Simulation summary

Compound	Space group	System	Functional	Remark	Result
In_5 on monolayer h-BN	-	unreacted with the surface	DFT (PBEsol)	the same calculation in r2SCAN+rVV10 missed its lab check	energy of the heaped or upright form less the flat-lying form -0.01 eV
diamond cubic Si	Fd-3m	N on Si's site next to Te on Si's site, charge +1, atom: N with 3 Si at 1.83 to 1.84 Å, part of the defect	HSE06 ΔSCF on r2SCAN geometries	such values missed their lab check; one k-point can split like atoms by about 0.3 eV	N 1s XPS chemical shift vs. N on the Si site (q = -1) 0.75 eV
HBr molecule in water	-	singlet	B3LYP-D4/C-PCM with no outer waters	-	harmonic wavenumber 2565 cm-1
polar orthorhombic (Pca21) Hf0.5Zr0.5O2 with Ga on 6.25% of the cation sites and compensating vacancies on 1.56% of the O sites	-	(001) film at +1% biaxial strain, one quasi-random Hf15Zr15Ga2O63 cell	HSE06 on r2SCAN+rVV10 geometries	not checked against measurements	calculated band gap (counting any defect levels) 5.07 eV
HfNi2Si2	I4/mmm	-	RPBE + Boltzmann transport	the same calculation in r2SCAN missed its lab check	phonon-limited electrical resistivity along a at 673 K 40.6 μΩ-cm; phonon-limited electrical resistivity along c at 673 K 21.9 μΩ-cm; direction-averaged phonon-limited resistivity at 673 K 31.6 μΩ-cm
the aqueous cleavage of the Si-Si bond of Si(SiH3)F2-SiH3 (a cluster model of silicon) by water	-	3 further explicit waters, in pure water, an alternative to the lowest path found, associative path	r2SCAN-D4/SMD//B3LYP-D4	this method missed its lab check	overall free-energy barrier ΔG‡ (25 °C, largest climb from the reactants or any earlier minimum) 76.9 kJ/mol
Ir cluster with 3 atoms on Ti(0001)	-	lowest form found, unreacted with the surface	r2SCAN+rVV10	this method missed its lab check; the slab's magnetism may be an artefact	energy released per atom when isolated adatoms aggregate into the cluster (positive if exothermic) 0.13 eV; detachment energy of one atom to an isolated adatom 0.26 eV; E_f/atom, referenced to the bulk metal -0.59 eV; average binding energy per atom of the supported cluster, free-atom reference (positive = bound) 8.17 eV
a 3-layer stack of MoS2 in AbA BcB AbA stacking	-	sites lettered from the bottom, anions in capitals	optB86b-vdW	not checked against measurements	mean on-site electrostatic potential of layer 2 with respect to that of layer 1 (layers labeled from the bottom) -48.6 mV; mean on-site electrostatic potential of layer 3 with respect to that of layer 2 (layers labeled from the bottom) 48.6 mV
pristine W(110)	-	reaction Mo(NtBu)2(NMe2)2 → Mo(NtBu)2(NMe2)* + NMe2* (Mo(NtBu)2(NMe2)2 = bis(tert-butylimido)bis(dimethylamido)molybdenum) at a full inhibitor layer of trimethoxy(propyl)silane (bound by Si(nPr)(OMe)3 → SiC5H13O2* + CH2O* + ½ H2; 2.0 per nm²), 1.48 nm² cell	rev-vdW-DF2//r2SCAN+rVV10	not checked against measurements; a product has no bond to the surface, and might desorb; the inhibitors move aside, over an unknown barrier	final-state energy with products adsorbed, relative to reactants at infinite separation 1.08 eV
nickel monoaluminide (NiAl)	Pm-3m, No. 221	interstitial P diffusion, under 1 bar each of PH3 and H2, as if the solution stayed dilute and no compound formed	r2SCAN + harmonic transition-state theory	not checked against measurements	base-10 logarithm of the permeability in atoms per meter per second at 100 °C -36.3; base-10 logarithm of the permeability in atoms per meter per second at 400 °C -9.8; base-10 logarithm of the permeability in atoms per meter per second at 800 °C 2.5
InGaZnO4:Nb (R3m, 25% substitution on the Ga site, [Nb] = 3.1×10²¹ cm⁻³)	-	crystal with Ga and Zn in separate layers, periodic array of neutral dopants, at the undoped r2SCAN lattice, site symmetry m, no spin-orbit coupling	HSE06 on r2SCAN geometries	not checked against measurements; another form is close in energy, and other methods may prefer it	mean energy of the second-lowest majority-spin Nb d level in the conduction band (above the valence band edge) 5.49 eV; bottom of the second-lowest majority-spin Nb d level in the conduction band (above the valence band edge) 5.03 eV; top of the second-lowest majority-spin Nb d level in the conduction band (above the valence band edge) 5.98 eV; filling of the second-lowest majority-spin Nb d level in the conduction band 0.0 %; share on Nb of the second-lowest majority-spin Nb d level in the conduction band 62 %
chlorine-covered silicon (001) 2×1 surface	-	reaction PH3(g) + Cl* → PH2* + HCl(g) (exchange with a surface group; the two bonds swap partners) at a surface Ge atom next to Ge, 2.36 nm² cell	HSE06-D3(BJ)//r2SCAN+rVV10	not checked against measurements	activation energy from the adsorbed state 0.61 eV; transition-state energy relative to the separated reactants 0.43 eV; reverse reaction barrier measured from an intermediate 0.31 eV
amorphous HfF4	-	reaction Hf(NMe2)* + 3 F* → Hf vacancy + HfF3(NMe2)(g) at a top Hf atom (originally bonded to 6 F), 1.39 nm² cell	r2SCAN+rVV10	not checked against measurements; one site of one small amorphous model	desorption energy of the volatile etch product 3.32 eV
isolated system of one neutral phosphorus atom and one neutral iridium atom	-	lowest electronic state found, relative to the separate atoms	scalar-relativistic Hartree-Fock	not checked against measurements; lacks spin-orbit coupling, which matters here	pair potential V(r) at r = 0.9 Å 202.3 eV; pair potential V(r) at r = 1 Å 125.6 eV; pair potential V(r) at r = 1.1 Å 77.97 eV; pair potential V(r) at r = 1.2 Å 48.51 eV; pair potential V(r) at r = 1.3 Å 29.64 eV; pair potential V(r) at r = 1.4 Å 17.63 eV
OH/H-terminated GaN(10-10) (one OH on each surface Ga, one H on each surface N)	-	band of the O-H stretch of weakly hydrogen-bonded OH bonded to Ga (6 modes per cell), 1.0 nm² cell	r2SCAN+rVV10	-	harmonic wavenumber of the lowest mode in the band 3707 cm-1; harmonic vibrational frequency of the band's highest mode 3717 cm-1
amorphous SiO2 surface bearing 4.1 OH groups per nm²	-	MoOCl4 adsorbed on a full inhibitor layer of ethanol (bound by EtOH + OH* → C2H5O* + H2O; 3.4 per nm²), less one molecule per cell,, 1.45 nm² cell	transition-state theory on ωB97M-V//r2SCAN+rVV10	not checked against measurements; one patch of a glass that a learned potential made; the slab has a lower form; with estimated vibrations	Arrhenius activation energy of molecular desorption at 400 °C 1.07 eV; log10(k_des/s⁻¹) for molecular desorption at 250 °C 7.9; log10(k_des/s⁻¹) for molecular desorption at 400 °C 10.2; log10(k_des/s⁻¹) for molecular desorption at 550 °C 11.7
Hf(MeCp)(NH2) adsorbed on Hf/N-terminated HfN(100)	-	-	rev-vdW-DF2	the program warned about an electronic state	q_Bader(ads) -0.13 e; ΔΦ_ads at an area of 1.03 nm² per adsorbate -0.08 eV; highest adsorbate normal-mode frequency (harmonic approximation) 3401 cm-1
wurtzite AlN with Mg on 25% of the cation sites and Zr on 25% of the cation sites, with the dopants filling adjacent basal planes in turn	-	stress-free, Al24Mg12Zr12N48 cell	r2SCAN+rVV10	-	mean Born effective charge of nitrogen at right angles to the c axis -2.76 e; average Born effective charge of N, ∥ c -2.83 e
wurtzite Al0.83Sc0.17N with 2.08% Lu on the cation sublattice	-	stress-free, one quasi-random Al39Sc8LuN48 cell, single domain	DFT (LDA)	not checked against measurements	piezoelectric coefficient e33 2.14 C m⁻²; piezoelectric coefficient e31 -0.73 C m⁻²; piezoelectric coefficient e15 -0.33 C m⁻²; effective piezoelectric stress coefficient e31,f of a clamped film -1.81 C m⁻²
amorphous indium zinc oxide with an atomic In:Zn ratio of 1:2	-	O atom (bonded to 2 In and 1 Zn; 3.78 Å from the defect) at interstitial H (charge +1; as a hydroxyl; nearest metals Zn at 2.5 Å, In at 2.5 Å, In at 2.7 Å, In at 2.7 Å and In at 2.8 Å)	DFT (r2SCAN)	such values missed their lab check; a learned potential made the glass	nuclear quadrupole coupling constant C_Q of ¹⁷O 4.54 MHz; quadrupolar asymmetry parameter ηQ 0.38
In-substituted wurtzite Zn0.67Mg0.33O (cation-site fraction 8.33%) with compensating cation vacancies (cation-site fraction 4.17%)	-	stress-free, one quasi-random Zn26Mg16In4O48 cell	DFT (LDA)	not checked against measurements	thickness-mode electromechanical coupling coefficient kt² 36.0 %
pristine Ru(0001)	-	bis(ethylcyclopentadienyl)ruthenium adsorbed on a full inhibitor layer of C6H6 (bound by C6H6 → C6H6*; 2.5 per nm²), less one molecule per cell,, 1.57 nm² cell	rev-vdW-DF2//r2SCAN+rVV10	not checked against measurements	molecular E_ads, negative for exothermic adsorption -0.77 eV
decomposition of surface-bound CHC(C)CHCHC to surface-bound CHCHC and CHCC on silicon-terminated NiSi2(111)	-	-	r2SCAN+rVV10//rev-vdW-DF2	the same calculation in rev-vdW-DF2 missed its lab check; the surface itself rearranges	intrinsic activation energy of the surface step, from the adsorbed reactant 0.98 eV
Rh7B3	P63mc, No. 186	r2SCAN structure	DFT (PBEsol)	-	⟨vF⟩ 1.69 ×10⁵ m/s